DFT results

CaCu₂SiSe₄ [I4̄2m]
functional: HISS
calculated smallest direct gap: 3.033 eV

In3S2 [C2/m]
functional: N12
volume: 24 Å³/atom

NbCuB [P6̄2m]
functional: GGA-PBEsol
remark: without LO-TO splitting
highest zone-center phonon frequency: 540 cm-1

Co₂Al₂Ge [P3̄m1]
functional: SCAN
density of states within about 0.2 eV of the Fermi level: 0.598 states/eV per atom

Li₂CdI₄ [P4̄2m], +2.4% (001) biaxial strain
functional: r²SCAN
energy relative to the unstrained cell: 1.230 meV/atom
mean in-plane stress, positive in tension: 0.207 GPa

Sc₃AlN₄ [I4/mmm], at 2.5 gigapascals
functional: r²SCAN
volume: 11 Å³/atom

Ta2CoAl3 [R-3m]
functional: mBEEF
density of states within about 0.2 eV of the Fermi level: 0.735 states/eV per atom

Ca₂AuAl₇ [P4mm]
functional: PET-OMAD-S (machine-learned potential)
volume: 20 Å³/atom